Computed values

[r²SCAN] La₂Po₂O₇ (Fd3̄m): calculated density = 7.65 g cm⁻³, ΔE vs. competing phases = -24 meV atom⁻¹, atomisation energy per atom = 5.23 eV atom⁻¹